{"formula": "beta-N4Si3", "case": "silicon-on-nitrogen antisite next to a magnesium atom occupying a silicon lattice site (Si_N–Mg_Si)", "xc": "PBE0", "transition level above valence band (+3/+1) [eV]": 2.37, "transition level above valence band (+1/0) [eV]": 3.41, "transition level above valence band (0/-1) [eV]": 4.00, "transition level above valence band (-1/-2) [eV]": 4.34, "transition level above valence band (-2/-3) [eV]": 4.63}
{"formula": "Au2O3", "sg": "Fdd2", "case": "iron atom occupying a gold lattice site (Fe_Au)", "xc": "r²SCAN with HSE06 band edges", "transition level above valence band (+1/0) [eV]": 1.03, "transition level below conduction band (+1/0) [eV]": 1.49}